Simulation summary

With DFT (r2SCAN), we obtain for AuSrSi3 (I4mm) a bulk modulus B of 90 GPa.
Calculations on Cu2Ba3O6 (I4/mmm) with DFT (r2SCAN) yield a bulk modulus B of 100 GPa.
Calculations on V3P4O16 (P2_1/c) with r2SCAN+U yield a bulk modulus B of 53 GPa.
Calculations on WTa3 (Immm) with DFT (r2SCAN) yield a bulk modulus B of 227 GPa.